First-principles data

According to DFT (r2SCAN), the (0001) surface of Rb2Sn2O3 (R-3m) has an ionization potential of 2.7 eV.
According to DFT (r2SCAN), the orthorhombic ordered Sn0.75Ge0.25O2 (001) surface (Immm, #71) has an ionization potential of 7.8 eV.
At the r2SCAN+rVV10 level, the (02-21) surface of Ge3Ir2S3 (R-3) shows an ionization potential of 4.9 eV.
According to DFT (r2SCAN), the cubic La3Sc2Al3O12 (110) surface (Ia-3d, #230) has an ionization potential of 4.5 eV.
According to r2SCAN+rVV10, the orthorhombic SbOCl2 (010) surface (Fddd, #70) has an ionization potential of 6.8 eV.
According to DFT (r2SCAN), the (100) surface of BaAgCuSiTe4 (I-4) has an ionization potential of 4.7 eV.
At the DFT (r2SCAN) level, the tetragonal ordered Mg0.8Cd0.2S (310) surface (I4/m, #87) shows an ionization potential of 5.6 eV.
According to DFT (r2SCAN), the orthorhombic Ba3MgGeN4 (001) surface (Pnna, #52) has an ionization potential of 2.1 eV.
At the DFT (r2SCAN) level, the monoclinic CsZnGaTe3 (001) surface (C2/c, #15) shows an ionization potential of 4.3 eV.
According to DFT (r2SCAN), the Si (100) surface has an ionization potential of 5.1 eV. Experiment gives it an ionisation energy of 5.11 eV (single crystal, (100) face, photoelectric yield threshold).
At the DFT (r2SCAN) level, the orthorhombic CoSbSe (010) surface (Pca2_1, #29) (spin polarization neglected) shows an ionization potential of 5.3 eV.
At the DFT (r2SCAN) level, the (001) surface of GaSbTe (Pnma) shows an ionization potential of 5.2 eV.
According to DFT (r2SCAN), the tetragonal Li2BaSiS4 (100) surface (I-42m, #121) has an ionization potential of 6.3 eV.
According to DFT (r2SCAN), the orthorhombic Sr2PtAs2 (110) surface (Immm, #71) has an ionization potential of 2.9 eV.
At the DFT (r2SCAN) level, the tetragonal BaSrAuSb (101) surface (P4/nmm, #129) shows an ionization potential of 3.2 eV.
According to DFT (r2SCAN), the monoclinic Hg2WO4 (010) surface (C2/c, #15) has an ionization potential of 7.1 eV.